Calculated properties

silanol-terminated SiO₂(101) in the α-cristobalite structure, αOH = 4.9 OH/nm² (single silanols only), reaction O-ZrCl3* + NH3 → O-ZrCl2(NH2)* + HCl (co-reactant's ligand exchange; following O-H* + ZrCl4 → O-ZrCl3* + HCl; the grafted Zr is bonded to one O and one OH of the surface), 1.63 nm² surface cell
functional: transition-state theory on rev-vdW-DF2//r2SCAN+rVV10
remark: r2SCAN+rVV10 missed its lab check on barriers; the products lie above the transition state
log10 of the rate of crossing the barrier in s⁻¹ (from the gas at 1 Torr, per free site, 200 °C): -3.3
log10 of the rate of crossing the barrier in s⁻¹ (from the gas at 1 Torr, per free site, 300 °C): -2.3
log10 of the rate of crossing the barrier in s⁻¹ (from the gas at 1 Torr, per free site, 400 °C): -1.5
log10 of the rate constant of crossing the barrier in s⁻¹ (from the adsorbed state, 100 °C): -7.8
log10 of the rate constant of crossing the barrier in s⁻¹ (from the adsorbed state, 200 °C): -3.3
log10 of the rate constant of crossing the barrier in s⁻¹ (from the adsorbed state, 300 °C): -0.4

H-covered Si(001)-2×1, strained by +1.5% in its plane, reaction Ge2H6(g) + H* → GeH3* + GeH4(g) (exchange with a surface group; the molecule's Ge atom gives one of its own H atoms to the leaving group, and takes the surface's) at a surface Si atom, 2.44 nm² surface cell
functional: transition-state theory on RPBE//r2SCAN+rVV10
remark: not checked against measurements
log10 of the rate of crossing the barrier in s⁻¹ (from the gas at 1 Torr, per free site, 400 °C): -9.0
log10 of the rate of crossing the barrier in s⁻¹ (from the gas at 1 Torr, per free site, 600 °C): -6.1
log10 of the rate of crossing the barrier in s⁻¹ (from the gas at 1 Torr, per free site, 800 °C): -4.3
log10 of the rate of crossing the barrier in s⁻¹ (from the gas at 1 Torr, per free site, 1000 °C): -3.0

Ge(111), with one Cl on each top Ge atom, etch step (*Ge)3GeCl + H2O(g) → (*Ge)3Ge(OH) + HCl(g) (H2O replacing Cl), 1.25 nm² cell
functional: transition-state theory on r2SCAN+rVV10
remark: this method missed its lab check on barriers
log10 of the rate of crossing the barrier in s⁻¹ (from the gas at 1 Torr, per free site, 25 °C): -9.4
log10 of the rate of crossing the barrier in s⁻¹ (from the gas at 1 Torr, per free site, 250 °C): -4.8
log10 of the rate of crossing the barrier in s⁻¹ (from the gas at 1 Torr, per free site, 600 °C): -2.2
log10 of the rate constant of crossing the barrier in s⁻¹ (from the adsorbed state, 25 °C): -3.4

clean silicon (001) surface with a 2×1 reconstruction, reaction H2O(g) → OH* + H* (dissociative adsorption; OH goes to the Si atom and H to the Ge atom) at the two atoms of one dimer (bare Si and bare Ge), 2.36 nm² surface cell
functional: transition-state theory on rev-vdW-DF2//r2SCAN+rVV10
remark: r2SCAN+rVV10 missed its lab check on barriers
log10 of the rate of crossing the barrier in s⁻¹ (from the gas at 1 Torr, per free site, 400 °C): 4.1
log10 of the rate of crossing the barrier in s⁻¹ (from the gas at 1 Torr, per free site, 600 °C): 3.7
log10 of the rate of crossing the barrier in s⁻¹ (from the gas at 1 Torr, per free site, 800 °C): 3.5
log10 of the rate of crossing the barrier in s⁻¹ (from the gas at 1 Torr, per free site, 1000 °C): 3.3
log10 of the rate constant of crossing the barrier in s⁻¹ (from the adsorbed state, 400 °C): 9.5
log10 of the rate constant of crossing the barrier in s⁻¹ (from the adsorbed state, 600 °C): 10.2

clean Si(001)-(2×1) with one C substituted at the closest like top-layer site that is not bonded to the reaction site, reaction PH3(g) → PH2* + H* (dissociative adsorption) at the two atoms of one dimer (bare Si and bare Si), 2.36 nm² surface cell
functional: transition-state theory on r2SCAN+rVV10
remark: this method missed its lab check on barriers
log10 of the rate of crossing the barrier in s⁻¹ (from the gas at 1 Torr, per free site, 1000 °C): 4.6
log10 of the rate constant of crossing the barrier in s⁻¹ (from the adsorbed state, 400 °C): 8.0
log10 of the rate constant of crossing the barrier in s⁻¹ (from the adsorbed state, 600 °C): 9.0
log10 of the rate constant of crossing the barrier in s⁻¹ (from the adsorbed state, 800 °C): 9.7
log10 of the rate constant of crossing the barrier in s⁻¹ (from the adsorbed state, 1000 °C): 10.1

β-Si₃N₄(0001) surface with 6.0 NH₂ groups and 6.0 NH groups per nm², etch step (*N)2(*NH)GeF + HCl(g) → (*N)2GeClF···*NH2 (HCl adding across the Ge-N back bond (to *NH); Ge in place of the reacting Si atom), 1.50 nm² surface cell
functional: transition-state theory on HSE06-D3(BJ)//r2SCAN+rVV10 with a CCSD(T) cluster correction
remark: r2SCAN+rVV10 missed its lab check on barriers; a higher saddle may lie on the way
log10 of the rate of crossing the barrier in s⁻¹ (from the gas at 1 Torr, per free site, 250 °C): -1.9
log10 of the rate of crossing the barrier in s⁻¹ (from the gas at 1 Torr, per free site, 600 °C): -0.1

clean GaN(000-1)-2×2 with Ga adatoms, reaction SiH4(g) → SiH3* + H* (dissociative adsorption; SiH3 goes to the Ga adatom and H to the N rest atom) at an adatom and the nearest rest atom (bare Ga and bare N), 1.05 nm² cell
functional: transition-state theory on rev-vdW-DF2//r2SCAN+rVV10
remark: r2SCAN+rVV10 missed its lab check on barriers; a lower path may exist
log10 of the rate of crossing the barrier in s⁻¹ (from the gas at 1 Torr, per free site, 700 °C): 4.0
log10 of the rate of crossing the barrier in s⁻¹ (from the gas at 1 Torr, per free site, 900 °C): 3.9
log10 of the rate of crossing the barrier in s⁻¹ (from the gas at 1 Torr, per free site, 1100 °C): 3.9
log10 of the rate constant of crossing the barrier in s⁻¹ (from the adsorbed state, 700 °C): 11.7

clean Si₀.₇₅Ge₀.₂₅(001)-(2×1) surface of a layer commensurate with the silicon lattice (−1.0% in-plane strain), reaction PH3(g) → PH2* + H* (dissociative adsorption; PH2 goes to the Si atom and H to the Ge atom) at the two atoms of one dimer (bare Si and bare Ge), 2.36 nm² surface cell
functional: transition-state theory on r2SCAN+rVV10
remark: this method missed its lab check on barriers; one random arrangement of the alloy
log10 of the rate of crossing the barrier in s⁻¹ (from the gas at 1 Torr, per free site, 600 °C): 4.5
log10 of the rate of crossing the barrier in s⁻¹ (from the gas at 1 Torr, per free site, 800 °C): 4.1
log10 of the rate of crossing the barrier in s⁻¹ (from the gas at 1 Torr, per free site, 1000 °C): 3.9
log10 of the rate constant of crossing the barrier in s⁻¹ (from the adsorbed state, 400 °C): 6.6
log10 of the rate constant of crossing the barrier in s⁻¹ (from the adsorbed state, 600 °C): 8.0
log10 of the rate constant of crossing the barrier in s⁻¹ (from the adsorbed state, 800 °C): 8.8

adsorbate-free rutile-type TiO₂(110), etch step F2(g) → F (on 1 O) + F (on 1 Ti) (F2 breaking its F-F bond), 1.15 nm² surface cell
functional: transition-state theory on HSE06-D3(BJ)//r2SCAN+rVV10
remark: not checked against measurements; a barrierless path may exist; sensitive to the slab's thickness
log10 of the rate of crossing the barrier in s⁻¹ (from the gas at 1 Torr, per free site, 25 °C): 2.2
log10 of the rate of crossing the barrier in s⁻¹ (from the gas at 1 Torr, per free site, 250 °C): 2.6
log10 of the rate of crossing the barrier in s⁻¹ (from the gas at 1 Torr, per free site, 600 °C): 2.9
log10 of the rate constant of crossing the barrier in s⁻¹ (from the adsorbed state, 25 °C): 9.4

clean Ge(001)-2×1, reaction PH3(g) → PH2* + H* (dissociative adsorption; PH2 goes to the Ge atom and H to the Sn atom) at the two atoms of one dimer (bare Ge and bare Sn), 2.56 nm² cell
functional: transition-state theory on r2SCAN+rVV10
remark: this method missed its lab check on barriers
log10 of the rate of crossing the barrier in s⁻¹ (from the gas at 1 Torr, per free site, 300 °C): 2.0
log10 of the rate of crossing the barrier in s⁻¹ (from the gas at 1 Torr, per free site, 400 °C): 2.0
log10 of the rate of crossing the barrier in s⁻¹ (from the gas at 1 Torr, per free site, 500 °C): 2.0
log10 of the rate constant of crossing the barrier in s⁻¹ (from the adsorbed state, 300 °C): 3.4
log10 of the rate constant of crossing the barrier in s⁻¹ (from the adsorbed state, 400 °C): 4.7
log10 of the rate constant of crossing the barrier in s⁻¹ (from the adsorbed state, 500 °C): 5.7

hydroxylated monoclinic ZrO₂(1̄11) with 4.5 bridging OH/nm², reaction O-Hf(NMe2)3* + H2O → O-Hf(NMe2)2(OH)* + HNMe2 (co-reactant's ligand exchange; following O-H* + Hf(NMe2)4 → O-Hf(NMe2)3* + HNMe2; the grafted Hf is bonded to two O of the surface), 1.33 nm² surface cell
functional: transition-state theory on r2SCAN+rVV10
remark: this method missed its lab check on barriers; the barrier may be largely the molecule's release from another site
log10 of the rate of crossing the barrier in s⁻¹ (from the gas at 1 Torr, per free site, 300 °C): 1.6
log10 of the rate of crossing the barrier in s⁻¹ (from the gas at 1 Torr, per free site, 400 °C): 1.7
log10 of the rate constant of crossing the barrier in s⁻¹ (from the adsorbed state, 100 °C): -3.3
log10 of the rate constant of crossing the barrier in s⁻¹ (from the adsorbed state, 200 °C): 0.1
log10 of the rate constant of crossing the barrier in s⁻¹ (from the adsorbed state, 300 °C): 2.3
log10 of the rate constant of crossing the barrier in s⁻¹ (from the adsorbed state, 400 °C): 3.9

bare TiN(100), etch step *Ti + *NH2 + HBr(g) → *Ti-Br + NH3(g) (HBr turning NH2 into NH3; once the site has reacted with 2 HBr), 1.16 nm² cell
functional: transition-state theory on RPBE//r2SCAN+rVV10
remark: not checked against measurements; a barrierless path may exist
log10 of the rate of crossing the barrier in s⁻¹ (from the gas at 1 Torr, per free site, 600 °C): 1.0
log10 of the rate constant of crossing the barrier in s⁻¹ (from the start of the path, 25 °C): 4.3
log10 of the rate constant of crossing the barrier in s⁻¹ (from the start of the path, 250 °C): 8.0

AlN (0001) surface, 2×2, Al adatoms, otherwise adsorbate-free, reaction C3H8(g) → CH(CH3)2* + H* (dissociative adsorption; CH(CH3)2 goes to the Al rest atom and H to the Al adatom) at an adatom and the nearest rest atom (bare Al and bare Al), 1.00 nm² surface cell
functional: transition-state theory on rev-vdW-DF2//r2SCAN+rVV10
remark: r2SCAN+rVV10 missed its lab check on barriers
log10 of the rate of crossing the barrier in s⁻¹ (from the gas at 1 Torr, per free site, 1100 °C): -0.5
log10 of the rate of crossing the barrier in s⁻¹ (from the gas at 1 Torr, per free site, 1350 °C): 0.1
log10 of the rate of crossing the barrier in s⁻¹ (from the gas at 1 Torr, per free site, 1600 °C): 0.4